{"formula": "(100) orthorhombic TaVO5 surface", "sg": "Pmn21", "case": "7.5 Å thin film", "xc": "revPBE", "conduction band minimum below the vacuum level [eV]": 4.54}
{"formula": "LiH", "sg": "Fm-3m", "case": "(110) surface, 12.6 Å film", "xc": "PBE", "conduction band minimum below the vacuum level [eV]": 1.36}
{"formula": "K2PtSi2", "sg": "P-3m1", "case": "(11-20) surface, 8.6 Å film", "xc": "r2SCAN", "conduction band minimum below the vacuum level [eV]": 3.56}
{"formula": "(111) antifluorite rubidium selenide surface", "case": "9.2 Å thin film", "xc": "PBE+D3(BJ)", "conduction band minimum below the vacuum level [eV]": 1.24}
{"formula": "(0001) alpha-aluminum oxide surface", "case": "8.7 Å thin film", "experimental value": "Al2O3 (amorphous): electron affinity 3 eV", "xc": "PBE", "conduction band minimum below the vacuum level [eV]": 1.84}
{"formula": "(11-20) rhombohedral ordered Si0.5Ge0.25Sn0.25 surface", "sg": "R3m", "case": "H-terminated 6.2 Å slab", "xc": "PBE+D3", "conduction band minimum below the vacuum level [eV]": 3.16}
{"formula": "silica (SiO2)", "case": "thin (001)-oriented layer, film thickness ~9 Å", "xc": "PBE", "conduction band minimum below the vacuum level [eV]": 4.56}
{"formula": "(001) B1 lutetium nitride surface", "case": "11.9 Å thin film", "xc": "PBE", "conduction band minimum below the vacuum level [eV]": 3.06}
{"formula": "(010) monoclinic In2GaAl3P3As3 surface", "sg": "Cm", "case": "18.2 Å thin film", "xc": "r²SCAN+D3(BJ)", "conduction band minimum below the vacuum level [eV]": 4.04}
{"formula": "Cd2SSe", "sg": "P3m1", "case": "(11-20) surface, 4.3 Å film", "xc": "PBE", "conduction band minimum below the vacuum level [eV]": 3.79}
{"formula": "(010) monoclinic TaNbO5 surface", "sg": "P21/m", "case": "3.9 Å thin film", "xc": "PBE", "conduction band minimum below the vacuum level [eV]": 3.98}
{"formula": "(010) orthorhombic NaLiO8Cl2 surface", "sg": "Amm2", "case": "6.8 Å thin film", "xc": "PBE", "conduction band minimum below the vacuum level [eV]": 2.31}
{"formula": "(010) orthorhombic ordered Sc0.6In0.4N surface", "sg": "Immm", "case": "6.8 Å thin film", "xc": "rev-vdW-DF2", "conduction band minimum below the vacuum level [eV]": 3.02}
{"formula": "rhombohedral Sb2SSeTe", "sg": "R3m", "case": "free-standing 2D crystal, number of layers: 1", "xc": "PBE+D2", "remark": "doubtful", "conduction band minimum below the vacuum level [eV]": 4.89}
{"formula": "(010) M'-yttrium tantalate surface", "sg": "P2/c", "case": "16.6 Å thin film", "xc": "PBE", "conduction band minimum below the vacuum level [eV]": 3.43}
{"formula": "(010) orthorhombic magnesium germanium nitride surface", "sg": "Pna21", "case": "13.2 Å thin film", "xc": "PBEsol", "conduction band minimum below the vacuum level [eV]": 3.31}